Simulation summary

DFT-r2SCAN gives V2TaNbC4 [P2/m] an energy of formation of -0.6 eV per atom.
RPA@r2SCAN gives TaRu2In [Fm-3m] an energy of formation of -0.4 eV per atom.
SCAN predicts that CdIn2SiO6 [R3] (remark: doubtful: it includes the strain energy of another functional's geometry) has an energy of formation of -2.0 eV per atom.
DFT-HSE06 predicts that LiSr2CuO4 [P4/mmm] has an energy of formation of -1.9 eV per atom.
DFT (LDA) predicts that BaBeGeO4 [Cm] has an energy of formation of -2.8 eV per atom.
DFT (LDA) gives CaMgAgGa [F-43m] an energy of formation of -0.3 eV per atom.
rSCAN predicts that TaGe2 [P6222] has an energy of formation of -0.2 eV per atom.
PET-MAD-S 1.6 (machine-learned potential) gives ordered Mg0.5Hg0.5Te [P3m1] an energy of formation of -0.6 eV per atom.